Co2AlSi(110) slab (No. 123), 7.6 Å thick film
functional: HSE06
remark: doubtful: it includes the strain energy of another functional's geometry
E_surf: 2.20 J/m^2

V5Pt4Ni (P4/mmm), (101) surface, 7.9 Å film
functional: HSE06
remark: doubtful: it includes the strain energy of another functional's geometry
E_surf: 2.75 J/m^2

Pt3Ni4(11-20) slab (No. 160), 4.0 Å thick film
functional: MEAM (force field)
E_surf: 1.90 J/m^2

Ag4CuIn(110) slab (No. 123), 8.4 Å thick film
functional: PBEsol
E_surf: 1.01 J/m^2